Computed values

According to rev-vdW-DF2, the band of the Si-O stretch of OH bonded to Hf and Si (one mode per cell) at the reacting site before the step O-HfCl(OH)2* + H2O → O-Hf(OH)3* + HCl (earlier: HfCl4 binds at O-H and loses Cl as HCl, then H2O replaces the grafted group's Cl with OH, releasing HCl (twice)) on hydroxylated α-cristobalite SiO2(101) (single silanols, 4.9 OH/nm²) (cell covering 1.6 square nanometres) (remark: such values missed their lab check in r2SCAN+rVV10) has a harmonic wavenumber of 807 cm-1.
At the r2SCAN+rVV10 level, the band of the rock of NH2 bonded to Si (the lower in wavenumber of 2 such; one mode per cell) at the reacting site after the step N-H* + HfI4 → N-HfI3* + HI on β-Si3N4(0001) with 6.0 NH2 and 6.0 NH per nm² (1.5 nm² cell) (remark: such values missed their lab check in r2SCAN+rVV10; the product may have lower forms) shows a harmonic wavenumber of 819 cm-1.